Calculated properties

| Compound | Method | Remark | Enthalpy of bond dissociation at 298 K [kJ/mol] | ΔGr at 298 K and 1 bar [kJ/mol] | ΔGr at 500 K and 1 bar [kJ/mol] | ΔGr at 700 K and 1 bar [kJ/mol] |
|---|---|---|---|---|---|---|
| gas-phase reaction SiH2(SMe2) → SiH2 + Me2S | ωB97M-V//PBE0-D3(BJ) | not checked against measurements | 110.1 | 68 | 39 | 12 |
| gas-phase reaction Ge(iPr)4 → Ge(iPr)3 + iPr | ωB97M-V//PBE0-D3(BJ) | - | 299.5 | 232 | 186 | 141 |